Computed values

BaSr₂GaO [P4/mmm, tetragonal] by SevenNet-0 (machine-learned potential) => energy of formation -1.29 eV/atom
Mg₂Pd₃Sb [P3̄m1, trigonal] by r2SCAN+SOC => volume 16.6 Å³/atom
Cd₄SnTe₅ [R3m, rhombohedral] by DFT (r2SCAN) => energy of formation -0.44 eV/atom
Zr2SnS2Se4 [P3m1], +2.4% uniaxial strain along [11-20], other dimensions held by DFT (LDA) => energy relative to the unstrained cell 4.770 meV/atom, uniaxial stress, positive in tension 2.771 GPa
NaAgMgSiTe₄ [I4̄, tetragonal] by PET-OMat-S (machine-learned potential) => elastic constant C44 11.45 GPa, Poisson's ratio (Hill average) 0.379, longitudinal speed of sound in a polycrystal 3.042 km/s, transverse speed of sound in a polycrystal 1.343 km/s, elastic Debye temperature 139.7 K
CaZnSi₂N₄ [I4̄, tetragonal] by hybrid DFT (HSE06) => calculated smallest direct gap 4.507 eV
Pd₂AgZn [Fm3̄m, cubic], pressurized to 16 GPa by DFT-PBEsol => lowest optical phonon at the zone centre (negative if imaginary) 179.8 cm⁻¹
PdPtAuCu2 [Cm] by EAM (force field) => lowest optical phonon at the zone centre (negative if imaginary) 93.79 cm⁻¹
HgCd₄STe₄ [R3m, rhombohedral], +0.8% equibiaxial strain in (0001) by Stillinger-Weber (force field) (remark: without LO-TO splitting) => top optical phonon 327 cm-1
HfZrInAl [P4mm], on the lattice of HfTiInAl by DFT (LDA) => density of states within about 0.2 eV of the Fermi level 0.693 states/eV per atom, mean Fermi velocity 4.141 10⁵ m/s
Pt₄Al₇Sn [P4̄3m, cubic] by PET-OMAD-S (machine-learned potential) => shear modulus (Hill average) 37.13 GPa, Young's modulus (Hill average) 101.3 GPa, highest zone-centre vibration of the computed cell 318.0 cm⁻¹, energy of mixing from PtSn2 and PtAl2 in the Fm-3m structure 3.465 meV/atom, Poisson's ratio (Hill average) 0.364, longitudinal speed of sound in a polycrystal 4.519 km/s
Rb5AuI4 [I4/mmm], +0.5% biaxial strain in the (001) plane by hybrid DFT (HSE06) => calculated band gap 3.53 eV
B3 strontium telluride by PET-MAD-S 1.6 (machine-learned potential) => volume 51.1 Å³/atom
CsInS₂ [C2/c, monoclinic] by DFT (r2SCAN) => energy of formation -1.16 eV/atom
TaTiCo4Al4 [Cmmm] by DFT (r2SCAN) => energy of formation -0.32 eV/atom
NaLiZn2I6 [Cm] by DFT-PBEsol => calculated smallest direct gap 2.458 eV
Mg₂Cd₂STe₃ [Cm, monoclinic], pressurized to 0.5 GPa by DFT (r2SCAN) => static permittivity 8.6
Nb2MoIr [Fm-3m] by hybrid DFT (HSE06) => density of states within about 0.2 eV of the Fermi level 0.595 states/eV per atom, mean Fermi velocity 4.748 10⁵ m/s
TiZrCGe [P6̄m2, hexagonal] by DFT (r2SCAN) => density of states within about 0.2 eV of the Fermi level 0.372 states/eV per atom
In₂GaAsSb₂ [P3m1, trigonal] by SevenNet-0+D3(BJ) (machine-learned potential) (remark: without LO-TO splitting) => top optical phonon 200 cm-1
Na2SiSeO6 [R3] by DFT (LDA) => mean electron mass 0.63 m_e
brannerite-type manganese metavanadate by DFT (LDA) => largest spin moment on one atom 4.089 μB
RbKTl₂Au₄Te₄ [C2/m, monoclinic] by hybrid DFT (HSE06) (remark: doubtful: it includes the strain energy of another functional's geometry) => energy of formation -0.50 eV/atom
Be₂Hg₂STe₃ [Pmm2, orthorhombic] by DFT-PBEsol (remark: doubtful: the gap is so narrow that the bands may be inverted) => mean electron mass 0.06 m_e